Simulation summary

r²SCAN+rVV10 run on CsRbGeSe3 [C2/m] finished: ΔH_f = -1.1 eV atom⁻¹